{"formula": "otherwise hydrogen-terminated AlN(0001) 2×2 surface with nitrogen adatoms", "case": "reaction Cl* + H* → HCl(g) (recombinative desorption) at an adatom and the nearest rest atom (N-H and Al-Cl), 1.00 nm² cell", "xc": "RPBE//r²SCAN+rVV10", "remark": "not checked against measurements", "reaction energy (to the separated products) [eV]": 4.20}
{"formula": "pristine TiN(100)", "case": "Cl atom (bonded to Ti of the surface) of the adsorbed product of the step MoO2Cl2 → MoO2Cl* + Cl*, coverage 0.86 per nm²", "xc": "r²SCAN ΔSCF on r²SCAN+rVV10 geometries", "remark": "not checked against measurements; the product may have lower forms", "core-level Cl 2p3/2 binding-energy shift (relative to Cl bonded to Mo in gaseous MoO2Cl2, after adding the adsorbate-free surface's work function) [eV]": -5.81, "initial-state part of the Cl 2p3/2 shift (relative to Cl bonded to Mo in gaseous MoO2Cl2, after adding the adsorbate-free surface's work function) [eV]": -3.65, "final-state (screening) part of the Cl 2p3/2 shift (relative to Cl bonded to Mo in gaseous MoO2Cl2, after adding the adsorbate-free surface's work function) [eV]": -2.16}